Relaxed structures from a DFT study of the ligand transfer F* + SiI4 → I* + SiFI3, which hands I to a top Li atom (originally bonded to 5 F) on LiF(100)

They can include metastable forms and reference structures, such as a clean host or a free molecule. Learned potentials proposed many of the starting structures, and made any amorphous part.

A slab (F75I4Li75Si), relaxed in r2SCAN+rVV10 with the first 60 atoms held:
155
Lattice="11.5842 0 0 -5.4514 10.2214 0 0 0 27.5" pbc="T T F"
F 0 0 6
F 2.726 0.682 6
F 5.452 1.363 6
F 8.177 2.044 6
F -0.681 2.726 6
F 2.045 3.407 6
F 4.77 4.088 6
F 7.496 4.77 6
F -1.363 5.451 6
F 1.363 6.133 6
F 4.089 6.814 6
F 6.814 7.496 6
F -2.044 8.177 6
F 0.682 8.859 6
F 3.407 9.54 6
Li 7.155 0.34 6.057
Li 9.881 1.022 6.057
Li 1.022 1.703 6.057
Li 3.748 2.385 6.057
Li 6.473 3.066 6.057
Li 9.199 3.748 6.057
Li 0.341 4.429 6.057
Li 3.066 5.111 6.057
Li 5.792 5.792 6.057
Li -3.066 6.473 6.057
Li -0.341 7.155 6.058
Li 2.385 7.836 6.057
Li 5.111 8.518 6.057
Li -3.748 9.199 6.057
Li -1.022 9.881 6.057
Li 0 0 7.998
F 7.155 0.341 8.009
Li 2.725 0.681 7.998
F 9.881 1.022 8.008
Li 5.451 1.363 7.999
F 1.023 1.704 8.008
Li 8.177 2.044 7.998
F 3.748 2.385 8.009
Li -0.682 2.725 7.998
F 6.474 3.067 8.008
Li 2.044 3.407 7.998
F 9.2 3.748 8.008
Li 4.77 4.088 7.998
F 0.341 4.429 8.008
Li 7.495 4.77 7.998
F 3.067 5.111 8.009
Li -1.363 5.451 7.998
F 5.793 5.792 8.008
Li 1.363 6.133 7.998
F -3.066 6.474 8.008
Li 4.088 6.814 7.998
F -0.34 7.155 8.008
Li 6.814 7.495 7.998
F 2.385 7.837 8.009
Li -2.045 8.177 7.998
F 5.111 8.518 8.008
Li 0.681 8.858 7.998
F -3.747 9.199 8.008
Li 3.407 9.54 7.998
F -1.022 9.881 8.008
F 0 -0.001 9.992
Li 7.157 0.34 9.992
F 2.725 0.682 9.993
Li 9.879 1.02 9.991
F 5.451 1.364 9.992
Li 1.024 1.704 9.991
F 8.177 2.044 9.991
Li 3.748 2.387 9.992
F -0.682 2.726 9.991
Li 6.473 3.065 9.991
F 2.045 3.407 9.993
Li 9.202 3.747 9.989
F 4.77 4.088 9.992
Li 0.342 4.43 9.993
F 7.496 4.77 9.991
Li 3.068 5.11 9.994
F -1.361 5.453 9.992
Li 5.793 5.792 9.992
F 1.363 6.132 9.995
Li -3.064 6.475 9.992
F 4.088 6.814 9.993
Li -0.341 7.153 9.993
F 6.815 7.497 9.993
Li 2.384 7.834 9.994
F -2.044 8.177 9.993
Li 5.112 8.518 9.994
F 0.681 8.859 9.993
Li -3.75 9.198 9.993
F 3.406 9.54 9.992
Li -1.024 9.881 9.992
Li 0.001 0.002 11.988
F 7.155 0.344 11.975
Li 2.722 0.681 11.986
F 9.878 1.02 11.975
Li 5.452 1.365 11.987
F 1.02 1.701 11.977
Li 8.178 2.043 11.983
F 3.75 2.386 11.979
Li -0.68 2.724 11.986
F 6.475 3.066 11.976
Li 2.045 3.411 11.992
F 9.198 3.747 11.975
Li 4.773 4.088 11.988
F 0.34 4.427 11.98
Li 7.498 4.773 11.985
F 3.068 5.11 11.98
Li -1.359 5.454 11.989
F 5.795 5.791 11.974
Li 1.365 6.128 11.993
F -3.066 6.474 11.977
Li 4.085 6.817 11.988
F -0.34 7.155 11.981
Li 6.817 7.499 11.985
F 2.385 7.838 11.979
Li -2.043 8.177 11.99
F 5.111 8.519 11.977
Li 0.681 8.858 11.987
F -3.748 9.2 11.979
Li 3.405 9.537 11.988
F -1.025 9.883 11.975
Li 7.155 0.345 13.925
Li 9.879 1.014 13.922
Li 1.022 1.703 13.932
Li 3.745 2.386 13.935
Li 6.477 3.067 13.923
Li 9.196 3.751 13.92
Li 0.34 4.428 13.943
Li 3.066 5.111 13.944
Li 5.797 5.799 13.918
Li -3.067 6.477 13.934
Li -0.342 7.149 13.944
Li 2.39 7.836 13.939
Li 5.111 8.516 13.932
Li -3.747 9.198 13.935
Li -1.026 9.886 13.916
F 2.725 0.68 13.99
F 5.451 1.365 13.994
F 8.176 2.045 13.991
F -0.691 2.712 13.982
F 2.044 3.402 13.984
F 4.782 4.088 13.992
F 7.497 4.77 13.991
F -1.366 5.45 13.981
F 1.366 6.129 13.988
F 4.096 6.819 13.978
F 6.816 7.495 13.989
F -2.044 8.179 13.993
F 0.678 8.874 13.978
F 3.405 9.541 13.992
F 6.131 10.22 13.991
I -0.171 3.88 17.165
I 3.611 5.032 17.193
I 0.714 7.759 17.203
Si 1.379 5.559 18.019
I 1.372 5.537 20.455

A slab (F74ILi75), relaxed in r2SCAN+rVV10 with the first 60 atoms held:
150
Lattice="11.5842 0 0 -5.4514 10.2214 0 0 0 27.5" pbc="T T F"
F 0 0 6
F 2.726 0.682 6
F 5.452 1.363 6
F 8.177 2.044 6
F -0.681 2.726 6
F 2.045 3.407 6
F 4.77 4.088 6
F 7.496 4.77 6
F -1.363 5.451 6
F 1.363 6.133 6
F 4.089 6.814 6
F 6.814 7.496 6
F -2.044 8.177 6
F 0.682 8.859 6
F 3.407 9.54 6
Li 7.155 0.34 6.057
Li 9.881 1.022 6.057
Li 1.022 1.703 6.057
Li 3.748 2.385 6.057
Li 6.473 3.066 6.057
Li 9.199 3.748 6.058
Li 0.341 4.429 6.057
Li 3.066 5.111 6.057
Li 5.792 5.792 6.057
Li -3.066 6.473 6.057
Li -0.341 7.155 6.058
Li 2.385 7.836 6.057
Li 5.111 8.518 6.057
Li -3.748 9.199 6.057
Li -1.022 9.881 6.058
Li 0 0 7.998
F 7.155 0.341 8.009
Li 2.725 0.681 7.998
F 9.881 1.022 8.008
Li 5.451 1.363 7.999
F 1.023 1.704 8.008
Li 8.177 2.044 7.998
F 3.748 2.385 8.009
Li -0.682 2.725 7.998
F 6.474 3.067 8.008
Li 2.044 3.407 7.998
F 9.2 3.748 8.008
Li 4.77 4.088 7.998
F 0.341 4.429 8.008
Li 7.495 4.77 7.998
F 3.067 5.111 8.009
Li -1.363 5.451 7.998
F 5.793 5.792 8.008
Li 1.363 6.133 7.998
F -3.066 6.474 8.008
Li 4.088 6.814 7.998
F -0.34 7.155 8.008
Li 6.814 7.495 7.998
F 2.385 7.837 8.009
Li -2.045 8.177 7.998
F 5.111 8.518 8.008
Li 0.681 8.858 7.998
F -3.747 9.199 8.008
Li 3.407 9.54 7.998
F -1.022 9.881 8.008
F 4.078 6.824 9.947
Li 7.156 0.351 10.006
F 2.721 0.681 10
Li 9.873 1.024 10.005
F 5.452 1.359 9.999
Li 1.023 1.703 9.99
F 8.181 2.033 9.999
Li 3.76 2.391 10.006
F -0.677 2.721 9.997
Li 6.474 3.066 10.006
F 2.043 3.411 9.995
Li 9.197 3.744 10.004
F 4.763 4.091 9.983
Li 0.336 4.432 9.999
F 7.505 4.768 9.986
Li 3.063 5.093 9.978
F -1.356 5.455 10.001
Li 5.816 5.777 9.974
F 1.365 6.14 9.997
Li -3.071 6.473 10.004
Li -0.346 7.153 10
F 6.812 7.503 9.988
Li 2.372 7.846 9.979
F -2.042 8.18 10.001
Li 5.126 8.525 9.978
F 0.684 8.859 10.004
Li -3.748 9.188 10.006
F 3.41 9.53 10.006
Li -1.029 9.892 9.999
F 6.128 10.214 10.002
Li 4.122 6.783 11.789
F 5.766 5.816 11.905
Li 0.018 0.014 11.974
F 7.161 0.319 12.01
Li 2.733 0.695 12.002
F 9.884 0.99 12.005
Li 5.456 1.414 12.019
F 1.02 1.701 11.971
Li 8.156 2.063 12.023
F 3.742 2.404 11.991
Li -0.686 2.723 11.994
F 6.477 3.064 11.963
Li 2.044 3.387 11.969
F 9.226 3.732 11.972
Li 4.824 4.126 12.028
F 0.359 4.441 11.993
Li 7.462 4.755 12.001
F 3.063 5.156 11.985
Li -1.369 5.443 11.998
Li 1.371 6.139 11.992
F -3.064 6.486 11.986
F -0.324 7.165 12.001
Li 6.787 7.431 12.04
F 2.417 7.82 12.015
Li -2.064 8.18 11.996
F 5.093 8.476 12.026
Li 0.641 8.891 11.971
F -3.771 9.185 12.008
Li 3.411 9.527 12.007
F -1.036 9.889 11.984
Li 1.035 1.705 13.948
F 4.686 4.247 13.915
F 7.6 4.756 13.882
Li 2.951 4.915 13.923
Li 2.175 7.963 13.922
Li 5.249 8.69 13.942
F 0.031 0.038 13.995
Li 7.109 0.394 13.973
F 2.731 0.685 13.988
Li 9.892 1.064 13.966
F 5.444 1.389 13.988
F 8.202 1.984 13.999
Li 3.786 2.404 13.998
F -0.684 2.725 13.984
F 2.001 3.371 13.978
Li 9.204 3.737 13.981
Li 0.306 4.4 13.954
F -1.305 5.469 13.987
F 1.51 6.182 14.022
Li -3.048 6.447 13.955
Li -0.397 7.172 13.956
F -2.082 8.169 13.992
F 0.618 8.895 13.994
Li -3.712 9.217 13.967
F 3.451 9.367 14.038
Li -1.047 9.918 13.957
F 6.679 7.439 14.063
Li 6.526 3.031 14.303
Li 6.068 5.53 14.544
I 6.207 4.147 16.883

A slab (F75I4Li75Si), relaxed in r2SCAN+rVV10 with the first 60 atoms held:
155
Lattice="11.5842 0 0 -5.4514 10.2214 0 0 0 27.5" pbc="T T F"
F 0 0 6
F 2.726 0.682 6
F 5.452 1.363 6
F 8.177 2.044 6
F -0.681 2.726 6
F 2.045 3.407 6
F 4.77 4.088 6
F 7.496 4.77 6
F -1.363 5.451 6
F 1.363 6.133 6
F 4.089 6.814 6
F 6.814 7.496 6
F -2.044 8.177 6
F 0.682 8.859 6
F 3.407 9.54 6
Li 7.155 0.34 6.057
Li 9.881 1.022 6.057
Li 1.022 1.703 6.057
Li 3.748 2.385 6.057
Li 6.473 3.066 6.057
Li 9.199 3.748 6.058
Li 0.341 4.429 6.057
Li 3.066 5.111 6.057
Li 5.792 5.792 6.057
Li -3.066 6.473 6.057
Li -0.341 7.155 6.058
Li 2.385 7.836 6.057
Li 5.111 8.518 6.057
Li -3.748 9.199 6.057
Li -1.022 9.881 6.058
Li 0 0 7.998
F 7.155 0.341 8.009
Li 2.725 0.681 7.998
F 9.881 1.022 8.008
Li 5.451 1.363 7.999
F 1.023 1.704 8.008
Li 8.177 2.044 7.998
F 3.748 2.385 8.009
Li -0.682 2.725 7.998
F 6.474 3.067 8.008
Li 2.044 3.407 7.998
F 9.2 3.748 8.008
Li 4.77 4.088 7.998
F 0.341 4.429 8.008
Li 7.495 4.77 7.998
F 3.067 5.111 8.009
Li -1.363 5.451 7.998
F 5.793 5.792 8.008
Li 1.363 6.133 7.998
F -3.066 6.474 8.008
Li 4.088 6.814 7.998
F -0.34 7.155 8.008
Li 6.814 7.495 7.998
F 2.385 7.837 8.009
Li -2.045 8.177 7.998
F 5.111 8.518 8.008
Li 0.681 8.858 7.998
F -3.747 9.199 8.008
Li 3.407 9.54 7.998
F -1.022 9.881 8.008
Li 7.158 0.344 9.997
F 2.722 0.683 9.986
Li 9.879 1.025 9.999
F 5.451 1.362 9.987
Li 1.02 1.704 9.995
F 8.177 2.042 9.99
Li 3.75 2.383 9.995
F -0.68 2.724 9.99
Li 6.472 3.064 9.995
F 2.048 3.416 9.999
Li 9.202 3.746 9.996
F 4.767 4.101 10.001
Li 0.338 4.43 9.999
F 7.489 4.774 9.997
Li 3.059 5.099 9.988
F -1.36 5.451 9.99
Li 5.805 5.786 9.987
F 1.375 6.136 10.002
Li -3.065 6.476 9.995
F 4.089 6.815 9.975
Li -0.342 7.151 9.997
F 6.803 7.494 10.002
Li 2.374 7.844 9.988
F -2.044 8.177 9.987
Li 5.119 8.53 9.986
F 0.692 8.854 9.996
Li -3.744 9.198 9.995
F 3.412 9.528 10.003
Li -1.023 9.881 9.99
F 6.128 10.213 9.997
Li 4.088 6.816 11.842
Li 0.004 0.007 11.991
F 7.15 0.335 11.968
Li 2.724 0.681 11.983
F 9.887 1.021 11.974
Li 5.453 1.363 11.981
F 1.022 1.703 11.968
Li 8.183 2.05 11.99
F 3.743 2.385 11.966
Li -0.687 2.73 11.999
F 6.475 3.069 11.965
Li 2.036 3.397 11.988
F 9.204 3.746 11.97
Li 4.771 4.094 12.01
F 0.346 4.424 11.974
Li 7.509 4.761 11.992
F 3.089 5.146 12.034
Li -1.365 5.442 11.99
F 5.753 5.816 12.033
Li 1.365 6.135 12.015
F -3.067 6.472 11.965
F -0.338 7.162 11.967
Li 6.81 7.493 12.014
F 2.42 7.817 12.034
Li -2.045 8.176 11.98
F 5.092 8.484 12.034
Li 0.675 8.863 11.987
F -3.749 9.202 11.967
Li 3.409 9.538 12.014
F -1.025 9.882 11.964
Li 7.158 0.365 13.928
Li 9.862 1.053 13.944
Li 1.027 1.701 13.938
Li 3.765 2.356 13.924
Li 6.48 3.044 13.925
Li 0.31 4.431 13.944
F 1.339 6.128 13.947
Li -3.043 6.479 13.925
Li -0.364 7.143 13.93
F 6.843 7.506 13.949
Li -3.716 9.199 13.923
F 3.401 9.564 13.948
Li -1.025 9.882 13.93
F 0.032 0.028 13.971
F 2.739 0.674 13.974
F 5.454 1.358 13.968
F 8.164 2.04 13.959
F -0.687 2.73 13.985
F 2.035 3.366 13.972
Li 9.189 3.755 14.008
F 4.776 4.057 13.951
F 7.514 4.759 13.958
Li 2.986 4.96 14.026
F -1.364 5.465 13.959
Li 5.933 5.706 14.041
Li 2.238 7.92 14.039
F -2.039 8.178 13.971
Li 5.202 8.663 14.029
F 0.648 8.878 13.986
I 4.082 6.819 15.904
F 9.092 3.807 16.138
I 10.047 0.874 17.192
I 0.539 4.382 17.193
Si -1.621 3.292 17.373
I 8.788 3.987 19.368

A slab (F74ILi75), relaxed in r2SCAN+rVV10 with the first 60 atoms held:
150
Lattice="11.5842 0 0 -5.4514 10.2214 0 0 0 27.5" pbc="T T F"
F 0 0 6
F 2.726 0.682 6
F 5.452 1.363 6
F 8.177 2.044 6
F -0.681 2.726 6
F 2.045 3.407 6
F 4.77 4.088 6
F 7.496 4.77 6
F -1.363 5.451 6
F 1.363 6.133 6
F 4.089 6.814 6
F 6.814 7.496 6
F -2.044 8.177 6
F 0.682 8.859 6
F 3.407 9.54 6
Li 7.155 0.34 6.057
Li 9.881 1.022 6.057
Li 1.022 1.703 6.057
Li 3.748 2.385 6.057
Li 6.473 3.066 6.057
Li 9.199 3.748 6.058
Li 0.341 4.429 6.057
Li 3.066 5.111 6.057
Li 5.792 5.792 6.057
Li -3.066 6.473 6.057
Li -0.341 7.155 6.058
Li 2.385 7.836 6.057
Li 5.111 8.518 6.057
Li -3.748 9.199 6.057
Li -1.022 9.881 6.058
Li 0 0 7.998
F 7.155 0.341 8.009
Li 2.725 0.681 7.998
F 9.881 1.022 8.008
Li 5.451 1.363 7.999
F 1.023 1.704 8.008
Li 8.177 2.044 7.998
F 3.748 2.385 8.009
Li -0.682 2.725 7.998
F 6.474 3.067 8.008
Li 2.044 3.407 7.998
F 9.2 3.748 8.008
Li 4.77 4.088 7.998
F 0.341 4.429 8.008
Li 7.495 4.77 7.998
F 3.067 5.111 8.009
Li -1.363 5.451 7.998
F 5.793 5.792 8.008
Li 1.363 6.133 7.998
F -3.066 6.474 8.008
Li 4.088 6.814 7.998
F -0.34 7.155 8.008
Li 6.814 7.495 7.998
F 2.385 7.837 8.009
Li -2.045 8.177 7.998
F 5.111 8.518 8.008
Li 0.681 8.858 7.998
F -3.747 9.199 8.008
Li 3.407 9.54 7.998
F -1.022 9.881 8.008
Li 7.157 0.343 9.996
F 2.724 0.683 9.987
Li 9.88 1.023 9.997
F 5.451 1.365 9.987
Li 1.022 1.703 9.994
F 8.178 2.043 9.988
Li 3.75 2.384 9.997
F -0.679 2.724 9.987
Li 6.472 3.066 9.997
F 2.05 3.415 9.997
Li 9.201 3.747 9.992
F 4.767 4.101 10.002
Li 0.34 4.43 9.997
F 7.489 4.775 9.996
Li 3.059 5.099 9.992
F -1.361 5.451 9.987
Li 5.804 5.786 9.991
F 1.376 6.135 10.001
Li -3.067 6.476 9.996
F 4.089 6.814 9.98
Li -0.341 7.153 9.996
F 6.802 7.493 10.001
Li 2.374 7.844 9.992
F -2.047 8.177 9.987
Li 5.118 8.529 9.991
F 0.688 8.854 9.996
Li -3.746 9.199 9.997
F 3.41 9.527 10.002
Li -1.024 9.882 9.993
F 6.128 10.213 9.998
Li 4.089 6.814 11.855
Li 0.003 0.005 11.993
F 7.15 0.339 11.966
Li 2.725 0.682 11.985
F 9.886 1.023 11.97
Li 5.45 1.362 11.983
F 1.022 1.704 11.969
Li 8.179 2.044 11.982
F 3.742 2.384 11.969
Li -0.681 2.725 11.987
F 6.478 3.068 11.966
Li 2.039 3.4 11.992
F 9.201 3.747 11.965
Li 4.767 4.094 12.017
F 0.343 4.423 11.969
Li 7.502 4.766 11.99
F 3.085 5.142 12.037
Li -1.362 5.449 11.981
F 5.76 5.812 12.036
Li 1.367 6.134 12.017
F -3.065 6.469 11.966
F -0.34 7.16 11.965
Li 6.81 7.495 12.018
F 2.418 7.816 12.035
Li -2.044 8.178 11.982
F 5.092 8.487 12.036
Li 0.676 8.862 11.99
F -3.749 9.205 11.969
Li 3.409 9.536 12.017
F -1.024 9.882 11.965
Li 7.157 0.364 13.929
Li 9.865 1.052 13.933
Li 1.024 1.702 13.939
Li 3.764 2.355 13.932
Li 6.473 3.041 13.929
Li 9.2 3.747 13.932
F 4.779 4.045 13.948
Li 0.307 4.429 13.933
F 1.319 6.12 13.948
Li -3.043 6.486 13.929
Li -0.362 7.143 13.929
F 6.857 7.508 13.948
Li -3.715 9.199 13.932
F 3.398 9.583 13.947
Li -1.023 9.88 13.931
F 0.024 0.037 13.988
F 2.738 0.675 13.976
F 5.458 1.354 13.971
F 8.172 2.053 13.972
F -0.694 2.732 13.976
F 2.021 3.369 13.988
F 7.528 4.752 13.983
F -1.373 5.452 13.971
F -2.033 8.177 13.97
F 0.65 8.877 13.983
Li 2.98 4.962 14.054
Li 5.935 5.707 14.053
Li 2.241 7.919 14.051
Li 5.199 8.665 14.054
I 4.088 6.814 15.857
